Compound	Space group	System	Theory	Square root of the one-axis MSD of lithium atoms at 298 K calculated with the r²SCAN functional [Å]
CsLiLa<sub>2</sub>S<sub>4</sub>	Cmcm, orthorhombic	element: Li	r2SCAN+rVV10, harmonic	0.124